Simulation summary

crystal & symmetry & case & functional & remark & result \\
\hline
the gas-phase dissociative electron attachment e⁻ + PdH(hfac) → Pd(hfac) + H⁻ & - & hfac: hexafluoroacetylacetonato & PBE0-D3(BJ)//ωB97X-D3(BJ) & not checked against measurements & E$_{th}$ (thermochemical, 0 K) 1.46 eV \\
gaseous Nb(O)Et3 & - & name: triethyloxoniobium & binary-encounter-Bethe (BEB) theory on Hartree-Fock orbitals with an ωB97M-V threshold & not checked against measurements & maximum of the total ionization cross section σ$_{ion}$(E) for electron collisions 22.7 Å²; peak position of the electron-impact ionization cross section 76 eV \\
amorphous Ga-Zn oxide (Ga:Zn = 1:2) & - & O atom (bonded to 1 Ga and 2 Zn; 3.66 Å from the defect) at an O vacancy (charge 0; the missing O was bonded to 2 Ga and 1 Zn; nearest metals Zn at 1.5 Å, Ga at 1.9 Å, Ga at 2.4 Å, Zn at 3.2 Å and Zn at 3.4 Å) & r2SCAN & not checked against measurements; a learned potential made the glass; with the core hole its sign may differ & initial-state oxygen 1s core-electron binding energy minus its mean value in the film without defects 0.23 eV; defect-induced initial-state shift in the O 1s binding energy of the same atom 0.14 eV \\
4H-carborundum & P6$_{3}$mc & complex of a substitutional N impurity at the C site and a vacant C site (N$_{\mathrm{C}}$–Va$_{\mathrm{C}}$), C h site and C k site, spin polarization 0 μB at q=+1, 1 μB at q=0, metastable atomic arrangement at q=+1 & HSE06 & such values missed their lab check & structural relaxation energy of the q = +1 state from the atomic positions of the q = 0 state 0.56 eV; Huang–Rhys factor in charge state +1, starting from the geometry of charge state 0 13; ħΩ (charge +1, +1/0 configuration coordinate) 38 meV; structural relaxation energy of the q = 0 state from the atomic positions of the q = +1 state 0.59 eV; Huang–Rhys factor in charge state 0, starting from the geometry of charge state +1 13; ħΩ (charge 0, +1/0 configuration coordinate) 42 meV \\
luzonite Ga$_{0.75}$Al$_{0.25}$As & P$\bar{4}$3m & Ag in an interstitial position (Ag$_{\mathrm{i}}$), atomically ordered alloy, each species in equilibrium with its pure elemental phase & r2SCAN with HSE06 band edges & a lower state may be missing; not checked against measurements & defect formation energy at mid-gap 2.14 eV; favored charge state for the Fermi level at the gap center 1 e \\
one Co adatom at the triangular-microfaceted B step of the Ti(0001) surface & - & - & transition-state theory on RPBE with PBEsol's prefactor & the same calculation in r2SCAN+rVV10 missed its lab check on barriers; the prefactor is assumed, and may be tenfold off & per-path rate constant for interlayer exchange down the step at 25 °C 1.5e+07 s⁻¹; per-path rate constant for interlayer exchange down the step at 100 °C 1.7e+08 s⁻¹; per-path rate constant for interlayer exchange down the step at 250 °C 2.9e+09 s⁻¹; per-path rate constant for interlayer exchange down the step at 400 °C 1.4e+10 s⁻¹ \\
missing As atom near the Al$_{2}$O$_{3}$/GaAs(001) interface, As-terminated on the GaAs side & - & 9.4 Å into the GaAs from interface 1, the upper As-terminated (001) face of GaAs against Al2O3, at a site bonded to 4 Ga & HSE06 & one site in one model; this method missed its lab check & A$_{iso}$(69Ga) of the atom with the highest spin population, q = 0 1896.4 MHz \\
reaction Hf(N(CH3)2)3(NH2)* + H* → Hf(N(CH3)2)2(NH2)* + HN(CH3)2* on Hf/N-terminated HfN(100) & - & - & rev-vdW-DF2 & a much lower path may exist & Hf–N distance in the transition state, breaking bond 2.79 Å; N-H separation at the saddle point for the nascent bond 1.38 Å; imaginary frequency of the transition state (magnitude, rigid slab) 1340 cm⁻¹; q$_{Bader}$(ads) at the TS -0.33 e; zero-point energy correction to the forward activation energy 0.02 eV \\
Ru2Al3 & I4/mmm & Cr migration by the vacancy mechanism, on Ru's site, paired with a vacancy of Ru & optB86b-vdW on r2SCAN geometries & the same calculation in r2SCAN missed its lab check; an upper bound & Q at fixed vacancy concentration 2.97 eV \\
Cu$_{2}$O(111) (clean surface) & - & C atom (in C4H10Ga; bonded to 2 H, C and Ga; one of 2 alike) of reacted GaEt3 (split into C4H10Ga (on O) and C2H5CuO (with CuO from the slab, with no bond to the surface)), 0.81 nm⁻² coverage & r2SCAN+rVV10 & another termination may be more stable; the surface is metastable, as it has a lower form; includes a rearrangement of the slab; other products may be lower & shortest C–H bond length 1.09 Å; max. C-H bond distance 1.10 Å; bonded C–C distance 1.53 Å; interatomic distance between bonded C and Ga atoms 1.98 Å; height z (z = 0 at the top heavy atom of the adsorbate-free surface) 2.1 Å \\
chlorinated α-Al$_{2}$O$_{3}$(0001) with terminal Cl at 5.1 nm⁻² and bridging OH at 5.1 nm⁻² & - & reaction O-H* + Zr(NMe2)4 → O-Zr(NMe2)3* + HNMe2 (first ligand exchange), 1.37 nm² surface cell & RPBE//r2SCAN+rVV10 & r2SCAN+rVV10 missed its lab check on barriers; a higher saddle may lie on the way; a lower path may exist & activation barrier relative to an intermediate 5.02 eV; saddle-point energy relative to the separated reactants 3.72 eV; reverse barrier relative to an intermediate state 3.46 eV \\
amorphous In-Zn oxide (In:Zn = 1:3) & - & O atom (bonded to 4 Zn; 2.34 Å from the defect) at an O vacancy holding two H (charge +2; as one H on metal and a hydroxyl; the missing O was bonded to 1 In and 3 Zn; nearest metals In at 1.9 Å, Zn at 2.2 Å, Zn at 2.2 Å, Zn at 2.3 Å and In at 3.3 Å) & r2SCAN & not checked against measurements; a learned potential made the glass; without the cell's charged background, about 0.2 eV higher per unit of positive charge; with the core hole its sign may differ & initial-state oxygen 1s core-electron binding energy minus its mean value in the film without defects 0.31 eV; defect-induced initial-state shift in the O 1s binding energy of the same atom 0.22 eV \\
CCCC(CF$_{2}$)O on η2-CuAl(001), Al/Cu termination, axes chosen so that b < c < a & - & - & rev-vdW-DF2 & - & net adsorbate charge (Bader partitioning of the electron density) -3.10 e; Δφ on adsorption at 1.23 nm² per adsorbate 0.75 eV; highest adsorbate normal-mode frequency (harmonic approximation) 1686 cm⁻¹ \\
Ti2CN & I41/amd & Na migration by the interstitial mechanism, an ordered alloy & RPBE on r2SCAN geometries & not checked against measurements & 3D migration barrier 0.63 eV; highest saddle-point energy along the Na diffusion path relative to bulk Na 10.29 eV \\
amorphous In-Ga-Zn oxide (In:Ga:Zn = 2:1:1) & - & O atom (neighbours Ga at 1.80 Å (which has 4 O), In at 2.05 Å (6 O), In at 2.16 Å (6 O); 2.2 Å from the defect) at an O vacancy (charge +2; the missing O was bonded to 1 In and 2 Ga; nearest metals Ga at 2.3 Å, In at 2.5 Å, Ga at 2.6 Å, In at 3.1 Å and In at 3.6 Å), 1 eV broadening, energy scale calibrated to ZnO's measured peak & r2SCAN with half a core hole & not checked against measurements; a learned potential made the glass & oxygen K-edge photoabsorption cross section at peak 1 of 4 1.04 Mb; maximum cross-section σ$_{max}$ of O K-edge absorption peak 2 of 4 1.00 Mb; σ$_{abs}$ at the 3rd of 4 O K-edge peaks 0.77 Mb; O K-edge absorption cross section at the 4th of 4 peaks 0.41 Mb \\
single interstitial Hf atom in a-HfO$_{2}$ & - & E$_{F}$ halfway between the valence and conduction band edges & DD-PBE0 on r2SCAN geometries & not checked against measurements; a learned potential made the glass & most stable charge state 4 e \\